Computed values

Q: What does r2SCAN+rVV10 give for BiInZn (space group F-43m)?
A: The average Bader volume of Zn is 17.8 Å³, the average Bader volume of In is 26.6 Å³ and the average Bader volume of Bi is 34.0 Å³.

Task: estimate the r2SCAN+rVV10 result for PbPtI6 (space group C2/m).
Answer: average Bader volume of Pb 28.5 Å³, average Bader volume of Pt 18.6 Å³ and average Bader volume of I 45.5 Å³

Q: What does r²SCAN give for TaCu2Ge (space group P4/mmm)?
A: The average Bader volume of Cu is 12.7 Å³, the average Bader volume of Ta is 14.2 Å³ and the average Bader volume of Ge is 16.2 Å³.

Task: estimate the r²SCAN result for ScYSe2 (space group R3m).
Answer: average Bader volume of Y 15.6 Å³, average Bader volume of Sc 13.1 Å³ and average Bader volume of Se 30.5 Å³